Task: estimate the r²SCAN+D4 result for Ta3NbTe8 (P-3m1) (remark: the magnetic order is undecided).
Answer: magnetic moment 0.02 μB per atom

Q: What does r2SCAN give for Zr3Sm2O9 (C2)?
A: The heat of formation is -3.73 eV atom⁻¹.

Q: What does r2SCAN give for Al2Ga3Ni8Mn2Si(114) (P4mm)?
A: The surface energy σ is 1.56 J/m2.

Task: estimate the r2SCAN result for Bi3LuO6 (P21/c).
Answer: density ρ 9.72 g/cm3, decomposition energy (negative if stable) 59 meV per atom and cohesive energy 4.69 eV atom⁻¹